Zn6S5Te [C2], (100) surface, 17.4 Å film by PBEsol → electron affinity 3.85 eV
GaCo₂Ir [F-43m, #216], (110) slab, 8.2 Å film by HSE12s (remark: doubtful: it includes the strain energy of another functional's geometry) → surface energy 1.36 J/m²
VTi₂Se₆ [C2/m, #12] by r2SCAN+D3(BJ) → energy of formation -1.13 eV per atom
Ag₄CaSb [F-43m, #216] by PBEsol → volume 20.3 Å³ per atom